Simulation summary

Compound & System & Functional & Remark & Carrier fraction in layer 1 (counted from the bottom) at 3×10¹³ cm⁻² hole doping & Carrier fraction in layer 2 (counted from the bottom) at 3×10¹³ cm⁻² hole doping & Carrier fraction in layer 1 (counted from the bottom) at 1×10¹³ cm⁻² hole doping & Carrier fraction in layer 2 (counted from the bottom) at 1×10¹³ cm⁻² hole doping & Carrier fraction in layer 1 (counted from the bottom) at 0.3×10¹³ cm⁻² hole doping & Carrier fraction in layer 2 (counted from the bottom) at 0.3×10¹³ cm⁻² hole doping \\
\hline
parallel-stacked bilayer H-MoTe2 (AbA BcB) & sites lettered from the bottom, anions in capitals, doped by two symmetric gates, carriers at 300 K, atoms held fixed & rev-vdW-DF2 & not checked against measurements & 0.41 & 0.59 & 0.38 & 0.62 & 0.37 & 0.63 \\